the aqueous cleavage of the Si-O bond of SiF3-OSi(OH)3 (a cluster model of SiO2) by water (helped by F⁻), 3 further explicit waters, etchant at 1 mol/L, associative path by ωB97M-V/C-PCM//B3LYP-D4 (remark: this method missed its lab check) → largest free energy barrier at 25 °C measured from the reactants or any preceding on- or off-pathway minimum 69.0 kJ mol⁻¹, log10 of the Eyring rate constant per bond (s⁻¹) at 25 °C and 1 M etchant 0.7
aqueous reaction GeH₃-OH + HCl (Ge-O bond cleavage), 3 additional explicit water molecules, 1 M preassociated etchant, direct pathway without an adduct, not the lowest pathway found by DLPNO-CCSD(T)/CBS//B3LYP-D4 plus ωB97M-V/SMD solvation (remark: this method missed its lab check) → overall free-energy barrier ΔG‡ (25 °C, largest climb from the reactants or any earlier minimum) 48.2 kJ mol⁻¹
HF-mediated Si–O cleavage of SiF₃-OGe(OH)₃ in water (cluster model for the oxide of SiGe), plus 3 explicit H2O, etchant conc. 1 M, proceeding associatively on a path other than the lowest found by PBE0-D3(BJ)/SMD//B3LYP-D4 (remark: this method missed its lab check; the vibrations don't confirm a saddle) → overall free-energy barrier ΔG‡ (25 °C, largest climb from the reactants or any earlier minimum) 34.5 kJ mol⁻¹
aqueous cleavage of the Ge-O bond of GeH(GeH3)2-OH (a cluster model of germanium) by F⁻, 3 extra explicit H2O, [etchant] = 1 M, associative pathway by ωB97M-V/C-PCM//B3LYP-D4 (remark: this method missed its lab check; rough, as its top isn't a saddle) → overall free-energy barrier ΔG‡ (25 °C, largest climb from the reactants or any earlier minimum) 93.1 kJ mol⁻¹, log10 of the Eyring rate constant per bond (s⁻¹) at 25 °C and 1 M etchant -3.5
Si–N bond-breaking reaction between H₃PO₄ and Si(NH₂)F₂-N(SiH₃)₂ (silicon nitride in the cluster approximation) under aqueous conditions, 3 extra explicit H2O, [etchant] = 1 M, associative pathway by ωB97M-V/C-PCM//B3LYP-D4 (remark: this method missed its lab check; ωB97M-V's Si-N barriers are far below those from measured etch rates) → overall free-energy barrier ΔG‡ (25 °C, largest climb from the reactants or any earlier minimum) 40.4 kJ mol⁻¹, log10 of the Eyring rate constant per bond (s⁻¹) at 25 °C and 1 M etchant 5.7
the aqueous cleavage of the Si-N bond of SiF3-N(SiH3)2 (a cluster model of silicon nitride) by HF with H3O⁺, 3 further explicit waters, etchant at 1 mol/L, its parts already together, associative path by PBE0-D3(BJ)/SMD//B3LYP-D4 (remark: this method missed its lab check; ωB97M-V's Si-N barriers are far below those from measured etch rates) → overall free-energy barrier ΔG‡ (25 °C, largest climb from the reactants or any earlier minimum) 53.9 kJ mol⁻¹, log10(k_Eyring/s⁻¹) per bond at 25 °C with 1 mol/L pre-associated etchant 3.3
neutral hydrolysis of the Si–C bond of the SiC or SiCO model cluster Si(OH)₃-CH₂SiH₃ in water, pure water, 3 explicit water molecules added, via the associative pathway by DLPNO-CCSD(T)/CBS//B3LYP-D4 plus ωB97M-V/SMD solvation (remark: this method missed its lab check) → overall free-energy barrier ΔG‡ (25 °C, largest climb from the reactants or any earlier minimum) 194.1 kJ mol⁻¹, lg(k/s⁻¹) per bond from Eyring theory in pure H2O at 25 °C -21.2
HF-induced Si–C bond rupture in Si(OH)F₂-CH₂SiH₃ (a molecular model of SiC or SiCO) in aqueous media, plus 3 explicit H2O, etchant conc. 1 M, proceeding associatively on a path other than the lowest found by r2SCAN-D4/SMD//B3LYP-D4 (remark: this method missed its lab check) → overall free-energy barrier ΔG‡ (25 °C, largest climb from the reactants or any earlier minimum) 130.2 kJ mol⁻¹
aqueous-phase reaction of H2O with Si(SiH₃)₂(OH)-SiH₃ (Si cluster model) that breaks the Si-Si bond, extra explicit H2O: 6, medium: pure water, path: associative, not the lowest found by PBE0-D3(BJ)/SMD//B3LYP-D4 (remark: this method missed its lab check) → overall free-energy barrier ΔG‡ (25 °C, largest climb from the reactants or any earlier minimum) 100.6 kJ mol⁻¹
aqueous-phase reaction of H2O with SiH(OH)₂-SiH₃ (Si cluster model) that breaks the Si-Si bond, +3 explicit H2O, pure H2O, direct, no adduct by ωB97M-V/C-PCM//B3LYP-D4 (remark: this method missed its lab check) → overall free-energy barrier ΔG‡ (25 °C, largest climb from the reactants or any earlier minimum) 101.3 kJ mol⁻¹, lg(k/s⁻¹) per bond from Eyring theory in pure H2O at 25 °C -4.9
Si–O bond-breaking reaction of the HF₂⁻ anion with the tin silicate cluster Si(OH)₃-OSn(OH)₃ in water, plus 3 explicit H2O, etchant conc. 1 M, proceeding associatively on a path other than the lowest found by ωB97M-V/SMD//B3LYP-D4 (remark: this method missed its lab check; the metal has fewer neighbors than in many solids, so may react far more easily than its film; the metal may hold too few waters; forms with a further bridge, which can be much lower, were left out) → overall free-energy barrier ΔG‡ (25 °C, largest climb from the reactants or any earlier minimum) 51.0 kJ mol⁻¹
aqueous Si(OSiH₃)₂(OH)-OSiH₃ + H₂PO₄⁻ reaction (Si–O cleavage, SiO₂ cluster model), 3 extra explicit H2O, [etchant] = 1 M, associative pathway by PBE0-D3(BJ)/SMD//B3LYP-D4 (remark: this method missed its lab check) → overall free-energy barrier ΔG‡ (25 °C, largest climb from the reactants or any earlier minimum) 55.9 kJ mol⁻¹, log10 of the Eyring rate constant per bond (s⁻¹) at 25 °C and 1 M etchant 3.0
H₃O⁺-assisted cleavage of the Si–O bond by H₃PO₄ in water for the Si(OH)₃-OSiH₃ cluster model of SiO₂, 3 more waters included explicitly, 1 mol dm⁻³ etchant with its components already associated, proceeds associatively, not by the lowest path found by PBE0-D3(BJ)/SMD//B3LYP-D4 (remark: this method missed its lab check) → overall free-energy barrier ΔG‡ (25 °C, largest climb from the reactants or any earlier minimum) 69.8 kJ mol⁻¹
cleavage of the Ti–O bond by HCl in water for the Ti(OH)₂F-OTi(OH)₃ cluster model of TiO₂, 3 more waters included explicitly, 1 mol dm⁻³ etchant with its components already associated, metal first takes up the new ligand by PBE0-D3(BJ)/SMD//B3LYP-D4 (remark: this method missed its lab check; the metal has fewer neighbors than in many solids, so may react far more easily than its film; the metal may hold too few waters; ωB97M-V's barriers on metals are below measured ones; forms with a further bridge, which can be much lower, were left out) → overall free-energy barrier ΔG‡ (25 °C, largest climb from the reactants or any earlier minimum) 33.8 kJ mol⁻¹, log10(k_Eyring/s⁻¹) per bond at 25 °C with 1 mol/L pre-associated etchant 6.9
aqueous SiH(GeH₃)(SiH₃)-GeH₃ + HF₂⁻ reaction (Si–Ge cleavage, SiGe cluster model), plus 3 explicit H2O, etchant conc. 1 M, proceeding associatively on a path other than the lowest found by LC-ωPBE-D3(BJ)/SMD//B3LYP-D4 (remark: this method missed its lab check; ωB97M-V's barriers for Ge and SiGe are far above those from measured etch rates) → overall free-energy barrier ΔG‡ (25 °C, largest climb from the reactants or any earlier minimum) 129.2 kJ mol⁻¹
aqueous reaction Si(OH)₃-OH + HF (Si-O bond cleavage), no further explicit waters, etchant at 1 mol/L, associative path by ωB97M-V/C-PCM//B3LYP-D4 (remark: this method missed its lab check) → overall free-energy barrier ΔG‡ (25 °C, largest climb from the reactants or any earlier minimum) 99.3 kJ mol⁻¹, log10 of the Eyring rate constant per bond (s⁻¹) at 25 °C and 1 M etchant -4.6
the aqueous cleavage of the Si-N bond of Si(NH2)3-N(CH3)SiH3 (a cluster model of SiCN) by acid hydrolysis with H3O⁺, 3 further explicit waters, etchant at 1 mol/L, associative path by ωB97M-V/C-PCM//B3LYP-D4 (remark: this method missed its lab check; probably overstates the barrier, as another protonated group would leave first; ωB97M-V's Si-N barriers are far below those from measured etch rates) → overall free-energy barrier ΔG‡ (25 °C, largest climb from the reactants or any earlier minimum) 69.2 kJ mol⁻¹, log10 of the Eyring rate constant per bond (s⁻¹) at 25 °C and 1 M etchant 0.7
hydrolytic cleavage of the silicon–oxygen bond of the SiO₂ model compound Si(OH)₂F-OSi(OH)₃ facilitated by aqueous H₃PO₄, 3 extra explicit H2O, [etchant] = 1 M, associative pathway by PBE0-D3(BJ)/SMD//B3LYP-D4 (remark: this method missed its lab check) → overall free-energy barrier ΔG‡ (25 °C, largest climb from the reactants or any earlier minimum) 46.6 kJ mol⁻¹, log10 of the Eyring rate constant per bond (s⁻¹) at 25 °C and 1 M etchant 4.6
cleavage of the Si–Ge bond by HF in water for the SiH(GeH₃)(SiH₃)-GeH₃ cluster model of SiGe, 3 extra explicit H2O, [etchant] = 1 M, associative pathway by ωB97M-V/SMD//B3LYP-D4 (remark: this method missed its lab check; ωB97M-V's barriers for Ge and SiGe are far above those from measured etch rates) → overall free-energy barrier ΔG‡ (25 °C, largest climb from the reactants or any earlier minimum) 104.0 kJ mol⁻¹, log10 of the Eyring rate constant per bond (s⁻¹) at 25 °C and 1 M etchant -5.4, decimal logarithm of the second-order Eyring rate coefficient per bond in dm³ mol⁻¹ s⁻¹ at 25 °C and infinite dilution -5.4
cleavage of the In–O bond by HF in water for the InF₂(H₂O)-OIn(OH)₂(H₂O) cluster model of In₂O₃, with 3 extra explicit water molecules and 1 M etchant, route where the new group first attaches to the metal by ωB97M-V/C-PCM//B3LYP-D4 (remark: this method missed its lab check; the metal has fewer neighbors than in many solids, so may react far more easily than its film; the metal may hold too few waters; ωB97M-V's barriers on metals are below measured ones; forms with a further bridge, which can be much lower, were left out) → overall free-energy barrier ΔG‡ (25 °C, largest climb from the reactants or any earlier minimum) 60.4 kJ mol⁻¹, log10 of the Eyring rate constant per bond (s⁻¹) at 25 °C and 1 M etchant 2.2
aqueous SiF₃-OSi(OSiH₃)₃ + HF₂⁻ reaction (Si–O cleavage, SiO₂ cluster model), plus 3 explicit H2O, etchant conc. 1 M, proceeding associatively on a path other than the lowest found by r2SCAN-D4/SMD//B3LYP-D4 (remark: this method missed its lab check; rough, as a constrained structure stands in for a saddle) → overall free-energy barrier ΔG‡ (25 °C, largest climb from the reactants or any earlier minimum) 31.4 kJ mol⁻¹
the aqueous oxidation of the Ge-Si bond of GeH(SiH3)(OH)-SiH3 (a cluster model of SiGe) by peracetic acid, 3 further explicit waters, etchant at 1 mol/L, an alternative to the lowest path found, one-step oxidation by ωB97M-V/SMD//B3LYP-D4 (remark: this method missed its lab check; ωB97M-V's barriers for Ge and SiGe are far above those from measured etch rates) → overall free-energy barrier ΔG‡ (25 °C, largest climb from the reactants or any earlier minimum) 79.2 kJ mol⁻¹
bond-cleaving attack of F⁻ in water on the Ti–N bond of Ti(OH)₃-NHTi(OH)₃ (a model cluster for an oxidized Ti nitride surface), with 3 extra explicit water molecules and 1 M etchant, route where the new group first attaches to the metal by PBE0-D3(BJ)/SMD//B3LYP-D4 (remark: this method missed its lab check; the metal has fewer neighbors than in many solids, so may react far more easily than its film; the metal may hold too few waters; ωB97M-V's barriers on metals are below measured ones; forms with a further bridge, which can be much lower, were left out) → overall free-energy barrier ΔG‡ (25 °C, largest climb from the reactants or any earlier minimum) 21.5 kJ mol⁻¹, log10 of the Eyring rate constant per bond (s⁻¹) at 25 °C and 1 M etchant 9.0
cleavage of the Si–H bond in Si(SiH₃)₂(OH)-H (Si cluster model) by aqueous OH⁻, 3 extra explicit H2O, [etchant] = 1 M, associative pathway by PBE0-D3(BJ)/SMD//B3LYP-D4 (remark: this method missed its lab check) → overall free-energy barrier ΔG‡ (25 °C, largest climb from the reactants or any earlier minimum) 58.7 kJ mol⁻¹, log10 of the Eyring rate constant per bond (s⁻¹) at 25 °C and 1 M etchant 2.5